crystal & system & theory & remark & E$_{TS}$ − E$_{IS}$ without zero-point energy [eV] \\
\hline
outward diffusion of silicon at the Al-terminated γ-TiAl(110) surface & indices of the four-atom cell, 1.5 Si atoms/nm², from its most stable site 2.15 to 5 Å deep to that up to 2.15 Å deep & RPBE on rescaled rev-vdW-DF2 geometries & not checked against measurements; a whole plane shifted sideways, so it may depend on the slab's size; metastable, as a structure with a displaced host atom lies over 1 eV lower; the saddle leads to a state with a displaced host atom; not the effective barrier, as the route passes a lower minimum that would trap the atom & 0.11 \\
diffusion of subsurface F toward the Ni/Si-terminated NiSi(010) surface & axes b < a < c, 1.7 F atoms/nm², from its most stable site 2.15 to 4.3 Å deep to that up to 2.15 Å deep & rev-vdW-DF2 & not checked against measurements; a lower route may have been missed; the saddle leads to a state with a displaced host atom; not the effective barrier, as the route passes a lower minimum that would trap the atom & 0.16 \\
F diffusion toward the bulk at the Rh(100) surface & the most weakly bound atom of an adsorbed layer of 10.4 F atoms/nm² (6 per cell), with the others left on the surface, from its most stable site up to 2.15 Å deep to that 2.15 to 4.3 Å deep & r2SCAN+rVV10 on rescaled rev-vdW-DF2 geometries & not checked against measurements; metastable, as a structure with another adatom moved lies lower; the saddle leads to a state with a displaced host atom; the saddle leads to a state with another adatom moved; not the effective barrier, as the route passes a lower minimum that would trap the atom & 2.71 \\
inward migration of O at the NiSi$_2$(111) surface with Si termination & the most weakly bound atom of an adsorbed layer of 5.9 O atoms/nm² (3 per cell), with the others left on the surface, from its most stable site on the surface to that up to 2.58 Å deep & r2SCAN+rVV10 on rescaled rev-vdW-DF2 geometries & not checked against measurements; the layer reconstructs the surface, and other reconstructions may be lower; metastable, as a structure with a displaced host atom lies lower; the saddle leads to a state with a displaced host atom; not the effective barrier, as the route passes a lower minimum that would trap the atom & 1.31 \\
inward transport of atomic oxygen at the silicon-terminated (112) facet of MoSi$_2$ in its tetragonal form & the most weakly bound atom of an adsorbed layer of 9.7 O atoms/nm² (8 per cell), with the others left on the surface, from its most stable site up to 2.15 Å deep to that 2.15 to 4.3 Å deep & BEEF-vdW on rescaled rev-vdW-DF2 geometries & not checked against measurements; the layer reconstructs the surface, and other reconstructions may be lower; a whole plane shifted sideways, so it may depend on the slab's size; metastable, as a structure with a displaced host atom lies over 1 eV lower; not the effective barrier, as the route passes a lower minimum that would trap the atom & 3.31 \\
outward diffusion of H at the Si-terminated TaSi2(10-12) surface & 1.0 H atoms/nm², from its most stable site 2.15 to 4.3 Å deep to that up to 2.15 Å deep & r2SCAN+rVV10 on rescaled rev-vdW-DF2 geometries & not checked against measurements; not the effective barrier, as the route passes a lower minimum that would trap the atom & 0.39 \\
diffusion of subsurface Cl toward the Al/Rh-terminated RhAl(110) surface & 1.3 Cl atoms/nm², from its most stable site 2.15 to 4.3 Å deep to that on the surface & rev-vdW-DF2 & not checked against measurements; the saddle leads to a state with a displaced host atom; not the effective barrier, as the route passes a lower minimum that would trap the atom & 0.03 \\
inward diffusion of H at the Mo(110) surface & the most weakly bound atom of an adsorbed layer of 10.7 H atoms/nm² (6 per cell), with the others left on the surface, from its most stable site up to 2.15 Å deep to that 2.15 to 4.3 Å deep & r2SCAN+rVV10 on rescaled rev-vdW-DF2 geometries & not checked against measurements; not the effective barrier, as the route passes a lower minimum that would trap the atom & 0.53 \\
inward migration of B at the RuAl(100) surface with Al termination & 1.4 B atoms/nm², from its most stable site on the surface to that up to 2.15 Å deep & r2SCAN+rVV10 on rescaled rev-vdW-DF2 geometries & not checked against measurements; not the effective barrier, as the route passes a lower minimum that would trap the atom & 0.81 \\
diffusion of subsurface F toward the Co/Si-terminated CoSi$_2$(110) surface & the most weakly bound atom of an adsorbed layer of 9.9 F atoms/nm² (8 per cell), with the others left on the surface, from its most stable site up to 2.15 Å deep to that on the surface & r2SCAN+rVV10 on rescaled rev-vdW-DF2 geometries & not checked against measurements; the shallow and deep sites lie at nearly one depth; the layer reconstructs the surface, and other reconstructions may be lower; the saddle leads to a state with another adatom moved; not the effective barrier, as the route passes a lower minimum that would trap the atom & 0.19 \\
near-surface diffusion of H deeper into Co/Si-terminated CoSi(100) & 1.3 H atoms/nm², from its most stable site up to 2.15 Å deep to that 2.15 to 4.3 Å deep & BEEF-vdW on rescaled rev-vdW-DF2 geometries & not checked against measurements; not the effective barrier, as the route passes a lower minimum that would trap the atom & 0.49 \\
inward diffusion of S at the Al/Sc-terminated Al3Sc(111) surface & 1.1 S atoms/nm², from its most stable site up to 2.15 Å deep to that 2.15 to 4.3 Å deep & rev-vdW-DF2 & not checked against measurements; metastable, as a structure with a displaced host atom lies over 1 eV lower; the saddle leads to a state with a displaced host atom; not the effective barrier, as the route passes a lower minimum that would trap the atom & 1.24 \\